GaSc2N (R-3m) was studied in DFT-r2SCAN, where its electron–phonon coupling constant λ equals 0.51, its Σλ_ν/λ for the three lowest phonon branches (ν = 1–3) equals 59 %, its superconducting critical temperature Tc equals 1.1 K, its Tc^aniso equals 1.9 K, its superconducting transition temperature from the McMillan formula equals 1.5 K and its Allen–Dynes Tc equals 1.5 K.